{"formula": "α-As₂Se₃", "case": "selenium-site bromine, occupying 4e with 2 As neighbours at an average 2.43 Å", "xc": "DD-RSH-CAM", "distance between Br and its nearest neighbor As in the +1 charge state [Å]": 2.40, "bromine displacement from the lattice site in the +1 charge state [Å]": 0.13, "distance between Br and its nearest neighbor As in the 0 charge state [Å]": 2.43, "bromine displacement from the lattice site in the 0 charge state [Å]": 0.45, "distance between Br and its nearest neighbor As in the -1 charge state [Å]": 2.87, "bromine displacement from the lattice site in the -1 charge state [Å]": 1.07}
{"formula": "monoclinic (P21/c) ZrO2 with Sr on 6.25% of the cation sites and compensating vacancies on 3.12% of the O sites, with the dopants filling adjacent cation planes in turn, normal to the polar phase's c axis", "case": "stress-free, Zr30Sr2O62 cell", "xc": "LDA", "remark": "not checked against measurements", "smallest of the three pseudocubic lattice parameters [Å]": 5.132, "b_pc (a_pc ≤ b_pc ≤ c_pc) [Å]": 5.185, "long-axis lattice parameter of the pseudocubic cell [Å]": 5.256}
{"formula": "Se–Zr pair (neutral atoms, isolated)", "case": "vs. E_cm, classical scattering on the repulsive part of V(r), lowest state found", "xc": "scalar-relativistic Hartree-Fock", "remark": "not checked against measurements", "transport cross-section σ_tr at E = 100 eV [Å²]": 4.77, "transport cross-section σ_tr at E = 300 eV [Å²]": 2.90, "transport cross-section σ_tr at E = 1000 eV [Å²]": 1.51, "transport cross-section σ_tr at E = 3000 eV [Å²]": 0.804}
{"formula": "adsorbate-free Ru(0001)", "case": "surface Ru atom (bonded to 9 Ru, and to Cl and Ti of the adsorbate; 0.1 Å above the adsorbate-free surface's top heavy atom; one of 2 alike) beside the adsorbed product of the step TiCl3* → TiCl2* + Cl* (earlier: TiCl4 dissociates at its bond to Cl), surface coverage 0.99 nm⁻²", "xc": "RPBE ΔSCF on r²SCAN+rVV10 geometries", "remark": "its lab check passed, but had no case like this; the product may have lower forms", "Ru 3d5/2 core-level binding energy (CLBE, Fermi-level reference, aligned to one measured peak) [eV]": 279.75, "ΔBE(Ru 3d5/2) vs. the substrate peak [eV]": -0.24}